Computed values

* tetragonal Cu2AlBSe4 in I-4, tetragonal, -3% [001] uniaxial strain: r²SCAN lowest zone-centre optic mode frequency (negative when imaginary) 65.28 cm-1
* monoclinic Tl2HfBr6 in C2/m, monoclinic: PBEsol mean high-frequency relative permittivity 4.705, n_avg (long-wavelength limit, mean over directions) 2.169
* cubic BaAl2 in Fd-3m, cubic: LDA atomic volume 24 Å³/atom
* hexagonal Ti3Ru5 in P-6m2, hexagonal: r²SCAN-L (remark: doubtful: it includes the strain energy of another functional's geometry) formation energy -0.1 eV atom⁻¹